Simulation summary

## amorphous SiO2 with 4.1 OH per 100 Å² of surface, reaction O-H* + MoCl5 → O-MoCl4* + HCl at a full inhibitor layer of trimethoxy(phenyl)silane (bound by SiPh(OMe)3 + H* → SiC8H11O2* + CH4O; 2.1 per nm²), 1.45 nm² periodic slab, gas held at 10 Pa
transition-state theory on rev-vdW-DF2//r²SCAN+rVV10 results
remark: not checked against measurements; an unconfirmed saddle; one patch of a glass that a learned potential made; the slab has a lower form; with estimated vibrations
log10(net TOF / s⁻¹) at 250 °C, without competing reactions: -4.5
log10(net TOF / s⁻¹) at 400 °C, without competing reactions: -3.7
log10(net TOF / s⁻¹) at 550 °C, without competing reactions: -3.2

## amorphous Si3N4 with 4.3 NH2 and 4.3 NH per nm², reaction [C6H4N3]* + Ru(tmm)(CO)3 → [C6H4N3]Ru(tmm)(CO)2* + CO (Ru(tmm)(CO)3 = tricarbonyl(trimethylenemethane)ruthenium) at a full inhibitor layer of benzotriazole (bound by benzotriazole + NH2* → C6H4N3* + NH3; 3.4 per nm²), 1.16 nm² cell, gas at 10 Pa
transition-state theory on rev-vdW-DF2//r²SCAN+rVV10 results
remark: not checked against measurements; from a constrained structure, not a true saddle; its edge-sharing tetrahedra may be unusually reactive; one patch of a glass that a learned potential made; the final products' energy is unknown; the slab has a lower form; with estimated vibrations
log10(net TOF / s⁻¹) at 150 °C, without competing reactions: -44.0
log10(net TOF / s⁻¹) at 250 °C, without competing reactions: -35.6
log10(net TOF / s⁻¹) at 350 °C, without competing reactions: -29.9